[DFT-r2SCAN] Ge8Si3Sn3 in P1, #1, indium atom occupying a silicon lattice site (next to 4 Ge), 1 in every 6 substituted: density of states N(E) averaged over approximately EF ± 0.4 eV = 0.112 states/eV per atom
[HSEsol] CrNi5Rh2 in Pbam, #55, neutral antisite chromium on the nickel sublattice (site 2 of 3), 32-atom supercell: density of states N(E) averaged over approximately EF ± 0.4 eV = 0.750 states/eV per atom
[AM05] N4NbTa2Zr in P-6m2, #187, neutral interstitial hydrogen atom, 32-atom supercell: density of states N(E) averaged over approximately EF ± 0.4 eV = 0.246 states/eV per atom
[SOGGA] In2HgTe2 in P-1, neutral Te-on-In antisite (next to 6 Te), 30-atom cell: density of states N(E) averaged over approximately EF ± 0.4 eV = 0.376 states/eV per atom
[DFT-HSE06] Y2AuZn in P4/mmm, neutral Au vacancy, 32-atom cell: density of states N(E) averaged over approximately EF ± 0.4 eV = 0.537 states/eV per atom
[DFT-HSE06] Ba2LuO6W in Fm-3m, #225: density of states N(E) averaged over approximately EF ± 0.4 eV = 0.262 states/eV per atom
[DFT-PBEsol] C3Hf2Nb in P-3m1, #164, titanium atom occupying a niobium lattice site, 1 in every 4 substituted: density of states N(E) averaged over approximately EF ± 0.4 eV = 0.240 states/eV per atom
[DFT-HSE06] Fe5Co3B8 in Cm, Pt substituting for Co (site 1 of 2), 1 in 6: density of states N(E) averaged over approximately EF ± 0.4 eV = 0.248 states/eV per atom, spin polarisation near the Fermi level = -24.56 %, net spin magnetisation per cell = 29.38 μB, maximum local spin moment = 2.887 μB
[DFT-PBEsol] TaW8Mo3 in C2/m: density of states N(E) averaged over approximately EF ± 0.4 eV = 0.488 states/eV per atom
[DFT-PBEsol] CrB-type zirconium monosilicide: density of states N(E) averaged over approximately EF ± 0.4 eV = 0.335 states/eV per atom
[rev-vdW-DF2] AlMg6O8 in Fm-3m, #225, neutral oxygen vacancy (5-fold site), 60-atom supercell: density of states N(E) averaged over approximately EF ± 0.4 eV = 0.493 states/eV per atom
[LDA+U] CuMoO4-III in P-1, C substituting for O (next to 2 Cu and 1 Mo), 1 in 16 (remark: not the ground state): density of states N(E) averaged over approximately EF ± 0.4 eV = 0.173 states/eV per atom, spin polarisation near the Fermi level = -17.66 %, net spin magnetisation per cell = 1.892 μB, maximum local spin moment = 0.659 μB
[HISS] MgZr3Sc3Sn in Pm: density of states N(E) averaged over approximately EF ± 0.4 eV = 0.867 states/eV per atom, alloy formation enthalpy from the P-6m2 parent compounds MgZr6Sn and MgSc6Sn = 39.61 meV per atom
[DFT-HSE06] B2GdRu3 in P6/mmm, #191: density of states N(E) averaged over approximately EF ± 0.4 eV = 0.411 states/eV per atom, spin polarisation near the Fermi level = 29.77 %, maximum local spin moment = 7.237 μB
[DFT-r2SCAN] N4NbTaTi2 in I4/mmm, #139, sulfur atom occupying a nitrogen lattice site (next to 1 Nb, 1 Ta and 4 Ti), 1 in every 20 substituted: density of states N(E) averaged over approximately EF ± 0.4 eV = 0.416 states/eV per atom
[DFT-PBEsol] LaPd6Sc in P4/mmm, #123, neutral palladium vacancy (next to 8 Pd and 4 Sc), 32-atom supercell: density of states N(E) averaged over approximately EF ± 0.4 eV = 0.457 states/eV per atom
[DFT-PBEsol] Au3SnP7 in P21/m: density of states N(E) averaged over approximately EF ± 0.4 eV = 0.075 states/eV per atom
[DFT-PBEsol] CGe15 in P1, #1, neutral interstitial fluorine atom, 32-atom supercell: density of states N(E) averaged over approximately EF ± 0.4 eV = 0.152 states/eV per atom
[DFT-PBEsol] SiSr4Zn3 in Pmm2, #25: density of states N(E) averaged over approximately EF ± 0.4 eV = 0.776 states/eV per atom
[DFT-PBEsol] PtSbSe in P213: density of states N(E) averaged over approximately EF ± 0.4 eV = 0.410 states/eV per atom
[DFT-r2SCAN] Ga4InRhY in P4/mmm, #123, tin atom occupying a gallium lattice site, 1 in every 16 substituted: density of states N(E) averaged over approximately EF ± 0.4 eV = 0.296 states/eV per atom
[DFT-r2SCAN] CoMoRuTi3 in P4mm, #99, iron atom occupying a molybdenum lattice site, 1 in every 4 substituted: density of states N(E) averaged over approximately EF ± 0.4 eV = 0.643 states/eV per atom
[DFT-HSE06] PPb3Zr5 in P63/mcm, #193, oxygen atom occupying a phosphorus lattice site, 1 in every 4 substituted: density of states N(E) averaged over approximately EF ± 0.4 eV = 0.414 states/eV per atom
[HSEsol] Ag2LaO4 in I41/a, #88, neutral lanthanum vacancy, 28-atom supercell: density of states N(E) averaged over approximately EF ± 0.4 eV = 0.246 states/eV per atom
[DFT-HSE06] Ru7Si8Zn in Cmmm, #65, intermediate defect pair: density of states N(E) averaged over approximately EF ± 0.4 eV = 0.175 states/eV per atom
[PBEsol+D3(BJ)] CSi3 in P-3m1, #164, neutral antisite carbon on the silicon sublattice (next to 3 C), 32-atom supercell: density of states N(E) averaged over approximately EF ± 0.4 eV = 0.190 states/eV per atom
[DFT-r2SCAN] Ba2CuO3 in Immm, #71, arsenic atom occupying an oxygen lattice site (next to 2 Cu), 1 in every 15 substituted: density of states N(E) averaged over approximately EF ± 0.4 eV = 0.206 states/eV per atom
[DFT (LDA)] Am (americium) in I4/mmm, #139: density of states N(E) averaged over approximately EF ± 0.4 eV = 2.206 states/eV per atom, maximum local spin moment = 5.998 μB
[vdW-DF3-opt2] ordered Zr1.5Ti1.5Au in Pmm2, #25, neutral zirconium vacancy (site 2 of 2), 32-atom supercell: density of states N(E) averaged over approximately EF ± 0.4 eV = 1.160 states/eV per atom
[DFT-PBEsol] NiSiZr in Imm2, #44: density of states N(E) averaged over approximately EF ± 0.4 eV = 0.580 states/eV per atom
[DFT-PBEsol] RuO2 (ruthenium oxide) in Pa-3, #205, phosphorus atom occupying a ruthenium lattice site, 1 in every 8 substituted: density of states N(E) averaged over approximately EF ± 0.4 eV = 0.596 states/eV per atom
[DFT-PBEsol] ordered Sn0.4Ge0.2Si0.4 in C2/m, #12, aluminum atom occupying a germanium lattice site, 1 in every 6 substituted: density of states N(E) averaged over approximately EF ± 0.4 eV = 0.156 states/eV per atom